Simulation summary

## LiMnIrH6 (F-43m)
DFT-HSE06 results
theoretical band gap: 3.74 eV

## CdInSbTe (Pmn21)
DFT-HSE06 results
theoretical band gap: 0.86 eV